Computed values

Sc<sub>6</sub>Nb<sub>2</sub>C<sub>7</sub> (scandium niobium carbide) (C2, no. 5); r²SCAN; formation energy: -0.51 eV/atom
Ta<sub>3</sub>Al<sub>3</sub>Fe<sub>2</sub>Zn<sub>4</sub>N<sub>12</sub> (Pc, no. 7); r²SCAN; formation energy: -0.86 eV/atom
MgScO(BO3) (Pnma); r2SCAN+rVV10; formation energy: -3.28 eV/atom
Pt<sub>2</sub>RhAs<sub>4</sub>P<sub>2</sub> (Pbca, no. 61); r²SCAN; formation energy: -0.57 eV/atom